DFT results

Compound  Space group  System  Functional  Remark  Result
CdMnIn4S8  P-4  -  r²SCAN+rVV10  -  AFM–PM transition temperature TN 12 K; minimum spin-wave velocity 0.54 km/s
MnPt4Zn3  I4/mmm  -  r²SCAN+SOC  -  orbital moment per Mn atom (M ∥ c) 0.038 μB; orbital moment per Pt atom (M ∥ c) 0.015 μB; Mn orbital moment for magnetization along the a axis 0.029 μB; Pt orbital moment for magnetization along the a axis 0.015 μB
GdAuSe2  P-421m  -  r2SCAN  -  magnitude of CQ(Au) 136 MHz; Au NQR frequency ν_NQR (highest line) 67.8 MHz
Fe₄Ti₃P₄  Immm  -  r²SCAN+SOC  -  orbital magnetic moment of iron with spins along the b axis 0.034 μB; orbital moment μL of Fe with magnetisation parallel to [4 0 3̄] 0.030 μB
β-BaB₄O₇  -  holes  r²SCAN+SOC  -  (S²σ/τ)_max at T = 600 K 18 ×10¹⁰ W/(m K² s); (S²σ/τ)_max at T = 900 K 20 ×10¹⁰ W/(m K² s)
Rb6Cl5  C2/m  -  r²SCAN+rVV10  -  energy above the hull (EAH) 35 meV atom⁻¹; cohesive energy 3.09 eV atom⁻¹; D_calc 2.68 g/cm^3
a-SiO₂ on top of 4H-SiC (0001)  -  -  r²SCAN with dielectric-dependent hybrid r²SCAN band edges  a learned potential made the glass; doubtful; this method failed its lab check  barrier from the valence band of 4H-SiC to the conduction band of SiO₂ 6.21 eV
Ca₃Ge₂P₄  P2₁/c  -  HSE06+SOC  -  Seebeck coefficient S of the undoped material in its most conductive direction at 600 K -440 uV/K; intrinsic S at T = 600 K along the principal axis with the second-largest σ -335 uV/K; intrinsic S at T = 600 K along the principal axis with the smallest σ 577 uV/K
SbTe₃O₈  Ia3̄  -  r2SCAN  -  energy above the hull (EAH) 74 meV atom⁻¹; cohesive energy 3.77 eV atom⁻¹; D_calc 5.66 g/cm^3; formation energy per atom including spin-orbit coupling -1.075 eV atom⁻¹
InAu₂PdBa₈  P2/m  recoil-free γ-ray resonance absorption by gold-197  r2SCAN  -  quadrupolar splitting for Au -0.35 mm/s; gold electric field gradient (Vzz) -2.91 ×10²¹ V/m²; Au-site field-gradient asymmetry parameter 0.91
Ga₂MnTi₆  P6̄2m  -  r2SCAN  -  mean spins by Hirshfeld partitioning (Mn) 2.12 μB
GaIn₂Au₆  P3̄m1  -  r2SCAN  -  gold electric field gradient (Vzz) 27.2 ×10²¹ V/m²; Au-site field-gradient asymmetry parameter 0.59; magnitude of CQ(Au) 360 MHz; Au NQR frequency ν_NQR (highest line) 190 MHz
NaLiNb2Te4  P-3m1  -  r²SCAN shifted to the HSE06 gap  -  E_onset (direct absorption, α = 10/μm) 1.57 eV
IrRhCr₂  I4/mmm  -  r2SCAN  -  AFM–PM transition temperature TN 771 K; T_MFA 1250 K
ZnLaGe  I4₁md  -  r2SCAN  -  cell volume per atom 23 Å^3/atom
In₄IrCa  Pmma  negative charge carriers (e⁻)  r²SCAN+SOC  The undoped crystal's own electrons and holes change the coefficient by 10 μV/K or more up to 10²¹ per cm³ at 300 K, up to 10²¹ at 600 K and up to 10²¹ at 900 K, and the second set's often at heavier doping and lower temperature too. Those values, of which some even have their sign reversed, hang on the overlap, and on giving electrons and holes the same relaxation time. HSE06 gives these bands no gap  Seebeck coefficient (1e+18 cm⁻³ doping, 900 K) 5 uV/K; Seebeck coefficient (1e+19 cm⁻³ doping, 900 K) 5 uV/K; Seebeck coefficient (1e+20 cm⁻³ doping, 900 K) 5 uV/K; Seebeck coefficient (1e+21 cm⁻³ doping, 900 K) 8 uV/K
CoIr3  I4/mmm  -  r²SCAN+SOC  -  orbital moment per Co atom (M ∥ c) 0.046 μB; orbital moment μL of Co with magnetisation parallel to [110] 0.089 μB
GaRh₅Mg₂B₂  P4/mbm  -  r²SCAN+SOC  The undoped crystal's own electrons and holes change the coefficient by 10 μV/K or more up to 10²¹ per cm³ at 300 K, up to 10²¹ at 600 K and up to 10²¹ at 900 K, and the second set's often at heavier doping and lower temperature too. Those values hang on the overlap, and on giving electrons and holes the same relaxation time. r2SCAN can close a real gap  intrinsic Seebeck coefficient along the a axis at 300 K 5 uV/K; intrinsic Seebeck coefficient along the a axis at 600 K 9 uV/K
Ir₂TiScLa  I4̄m2  -  r2SCAN  -  iridium electric field gradient (Vzz) -29.9 ×10²¹ V/m²; Ir-site field-gradient asymmetry parameter 0.24; magnitude of CQ(Ir) 590 MHz; Ir NQR frequency ν_NQR (highest line) 298 MHz
Zn₂Ir₄FeTi  P4/mmm  recoil-free γ-ray resonance absorption by iridium-193  r2SCAN  -  quadrupolar splitting for Ir -0.47 mm/s; iridium electric field gradient (Vzz) -3.03 ×10²¹ V/m²; Ir-site field-gradient asymmetry parameter 0.24
InIrSe3  C2/m  -  r2SCAN  -  iridium electric field gradient (Vzz) -5.52 ×10²¹ V/m²; Ir-site field-gradient asymmetry parameter 0.61
YNi₂ (111) [Fd3̄m]/NbB₂ (101̄1) [P6/mmm] interface  -  -  r²SCAN+rVV10  the work of separation and contact potential missed their lab checks  contact potential Vc -0.92 eV
AuRhTi  Imm2  -  r2SCAN  -  gold electric field gradient (Vzz) -21.2 ×10²¹ V/m²; Au-site field-gradient asymmetry parameter 0.34; magnitude of CQ(Au) 280 MHz; Au NQR frequency ν_NQR (highest line) 143 MHz
Sr4AsNTe  Cmcm  -  r²SCAN+SOC  The undoped crystal's own electrons and holes change the coefficient by 10 μV/K or more up to 10¹⁹ per cm³ at 900 K, and the second set's often at heavier doping and lower temperature too. Those values hang on the gap, and on giving electrons and holes the same relaxation time. r2SCAN usually makes a gap too narrow. HSE06 gives these bands a gap of 1.13 eV  undoped c-axis Seebeck coefficient at 300 K -294 uV/K
DyRbO₂  R3̄m  V_Dy defect  r²SCAN with HSE06 band edges  -  non-4f unpaired-electron count for net charge +3 2
Ir₉Fe₂Cr  P4/mmm  -  r²SCAN+SOC  -  MAE/V -9.61 MJ/m³
Mo2Mn3Si  R-3m  -  r²SCAN+SOC  -  orbital magnetic moment of manganese with spins along [0.31 0.62 1] 0.014 μB; Mn orbital moment for magnetization along the a axis 0.020 μB
NiFe₃B₂  Fmm2  -  r²SCAN+SOC  -  orbital moment per Ni atom (M ∥ c) 0.014 μB; Ni orbital moment for magnetization along the a axis 0.020 μB
amorphous Al0.8Zn0.2O1.4 on GaN  -  -  r2SCAN  a learned potential made the glass  gate dielectric density 3.286 g/cm^3; optical dielectric constant of the insulator 2.785
GaAs  -  Gaᵢ defect  r²SCAN with HSE06 band edges  further charges may be stable  donor level (+1/0) above Ev 1.35 eV
OsKF₈  P4/nmm  -  r2SCAN  -  magnitude of CQ(Os) 403 MHz; Os NQR frequency ν_NQR (highest line) 201 MHz
wurtzite BeO  P6₃mc  -  r2SCAN  -  powder d_eff 0.19 pm/V; max. d_SHG (all polarizations parallel) 0.24 pm/V; Miller's rule coefficient Δ 0.025 pm/V